Task: estimate the DFT-PBEsol result for the (001) surface of PdAg2 in I4/mmm (5.9 Å film).
Answer: calculated band gap 0.00 eV

Task: estimate the HISS result for intermetallic Ta4Co3 in P6/mmm.
Answer: density of states within about 0.4 eV of the Fermi level 0.574 states/eV per atom

Q: What does DFT (r2SCAN) give for a Be-on-Si substitution in Lu2Si2O7 in C2/m (1 out of 6)?
A: The net spin moment of the cell is 2 μB and the largest spin moment on one atom is 0.574 μB.

Q: What does DFT (r2SCAN) give for a (010)-oriented surface of hafnium titanium molybdenum nitride (Hf2TiMoN2) in Amm2 (thickness t = 14.9 Å)?
A: The mean distance to the nearest neighbour is 2.117 Å, the distance between the film's outermost nuclei is 13.94 Å and the shortest distance between two atoms is 2.054 Å.

Task: estimate the PET-OMat-S (machine-learned potential) result for CsZnAs in P-6m2.
Answer: elastic constant C44 9.14 GPa, Poisson's ratio (Hill average) 0.246, longitudinal speed of sound in a polycrystal 3.170 km/s, transverse speed of sound in a polycrystal 1.841 km/s and elastic Debye temperature 191.5 K

Task: estimate the DFT-PBEsol result for intermetallic La2MnPt9 in P4/mmm.
Answer: density of states within about 0.4 eV of the Fermi level 0.703 states/eV per atom, spin polarisation near the Fermi level 12.57 % and largest spin moment on one atom 3.807 μB

Q: What does PET-OMAD-S (machine-learned potential) give for a (11-20)-oriented surface of calcium copper arsenide (CaCu2As2) in P-3m1 (thickness t = 6.0 Å)?
A: The surface energy is 0.76 J/m².

Q: What does hybrid DFT (HSE06) give for the InRbPo(001) surface in Cmcm (thickness t = 8.3 Å)?
A: The calculated smallest direct gap is 1.242 eV.

Q: What does PBEsol+DMFT give for Si substituting for C in CrHfCN in P4/mmm (1 in 8)?
A: The largest lasting moment of a d shell in the paramagnet is 2.795 μB and the largest instantaneous moment of a d shell is 3.095 μB.

Task: estimate the PET-OMat-S (machine-learned potential) result for the neutral Ge vacancy in Ti4GeSi in P4/mcc (supercell size: 24 atoms, reference: pure elements).
Answer: formation energy 2.53 eV

Task: estimate the MACE-MPA-0 (machine-learned potential) result for a Ni-on-W substitution in tungsten boride (W2B) in I4/mcm (1 out of 16).
Answer: substitution energy 0.47 eV

Task: estimate the DFT (LDA) result for a Pt-on-Pd substitution in intermetallic ScPd2Zn3 in P6/mmm (doped with 25% platinum).
Answer: density of states within about 0.4 eV of the Fermi level 0.541 states/eV per atom

Q: What does DFT-PBEsol give for IrCo2NiGa4 in R-3m?
A: The net magnetic moment is 0.17 μB per atom.

Task: estimate the r2SCAN+SOC result for intermetallic SrMg4Y3 in P4/mmm.
Answer: density of states within about 0.4 eV of the Fermi level 0.928 states/eV per atom

Task: estimate the HISS result for a (110)-oriented surface of scandium bismuth selenide (Sc5Bi4Se) in I4/mmm (thickness t = 11.7 Å) (remark: doubtful: it includes the strain energy of another functional's geometry).
Answer: surface energy 0.42 J/m²

Q: What does hybrid DFT (HSE06) give for the intermetallic Pd2AuCu3(110) surface in P4/mmm (thickness t = 4.3 Å)?
A: The work function is 4.99 eV.

Task: estimate the DFT-PBEsol result for a 2D sheet of GaAl3In4S6Se2.
Answer: mean electron effective mass 0.33 electron masses

Task: estimate the DFT (r2SCAN) result for a neutral native Mg interstitial in sodium magnesium zirconium selenide (Na2MgZrSe4) in P2/m (supercell size: 32 atoms, reference: pure elements).
Answer: formation energy 0.85 eV

Q: What does HSEsol give for a (11-20)-oriented surface of strontium magnesium fluoride (SrMg2F6) in P-31m (thickness t = 10.5 Å)?
A: The calculated smallest direct gap is 8.182 eV.

Q: What does MACE-MPA-0 (machine-learned potential) give for intermetallic Ti2PdNi2 in P4/mbm (remark: without LO-TO splitting)?
A: The highest zone-center phonon frequency is 263 cm⁻¹.

Q: What does PBEsol+DMFT give for a Br-on-I substitution in Cr2Se2ClI in Pmm2 (1 out of 4)?
A: The largest lasting moment of a d shell in the paramagnet is 3.264 μB and the largest instantaneous moment of a d shell is 3.465 μB.

Task: estimate the PBEsol+DMFT result for the neutral Li interstitial in MnTlSbI6 in P312 (supercell of 27 atoms).
Answer: largest lasting moment of a d shell in the paramagnet 4.879 μB and largest instantaneous moment of a d shell 4.891 μB

Task: estimate the AM05 result for Zn4HgS2Te3 in Cm.
Answer: calculated widest gap near the Fermi level 0.540 eV and calculated gap between filled and empty levels 0.540 eV

Task: estimate the DFT-PBEsol result for intermetallic HfTiTaPd in P4mm.
Answer: elastic constant C13 139.4 GPa, elastic constant C33 191.8 GPa, elastic constant C44 81.16 GPa and Poisson's ratio (Hill average) 0.378

Q: What does HSE12s give for the intermetallic CoPt2Ni3(10-10) surface in P-3m1 (thickness t = 9.1 Å)?
A: The density of states within about 0.2 eV of the Fermi level is 0.280 states/eV per atom and the spin polarisation near the Fermi level is -0.72 %.

Q: What does DFT-PBEsol give for a Ca substitutional in Au in Im-3m (1 out of 32)?
A: The density of states within about 0.4 eV of the Fermi level is 0.284 states/eV per atom.

Task: estimate the DFT (r2SCAN) result for a neutral Nb-on-Al antisite defect (next to 6 Al and 6 Nb) in titanium niobium aluminum nitride (TiNbAlN) in P-6m2 (supercell of 32 atoms).
Answer: density of states within about 0.4 eV of the Fermi level 0.442 states/eV per atom

Task: estimate the HSEsol result for a (001)-oriented surface of plutonium antimonide (PuSb) in Fm-3m (thickness t = 9.2 Å).
Answer: calculated band gap 0.00 eV

Q: What does DFT (r2SCAN) give for a (10-10)-oriented surface of titanium copper telluride (Ti6CuTe2) in P-62m (thickness t = 18.3 Å)?
A: The density of states within about 0.2 eV of the Fermi level is 1.110 states/eV per atom.

Q: What does PET-OMat-S (machine-learned potential) give for the intermetallic Ag3Al5(010) surface in Cm (thickness t = 4.4 Å)?
A: The surface energy is 0.85 J/m².

Task: estimate the HISS result for the intermetallic Ca2Mg2Cu(11-20) surface in R-3m (thickness t = 7.8 Å) (remark: doubtful: it includes the strain energy of another functional's geometry).
Answer: surface energy 0.66 J/m²

Task: estimate the r2SCAN+D3(BJ) result for the intermetallic Y4Zn3Al(10-10) surface in R-3m (thickness t = 4.3 Å).
Answer: density of states within about 0.2 eV of the Fermi level 1.036 states/eV per atom